Calculated properties

compound, symmetry, case, functional, remark, defect formation enthalpy ΔH_f [eV]
In3Se2S2, R3m, "neutral S vacancy (site 1 of 2), 28-atom cell, from the pure elements", DFT-LDA, doubtful: it includes the strain energy of another functional's geometry, 1.7
Fe2Co, I4/mmm, "neutral Co vacancy, 27-atom cell, Co-rich", DFT (PBEsol), -, 2.2